| Crystal | Method | Static εr | observed |
|---|---|---|---|
| Er-211 (Er211) | r2SCAN, with PBEsol+U's ε∞ | 17.9 | static permittivity 13.5 (ceramic, microwave frequency) |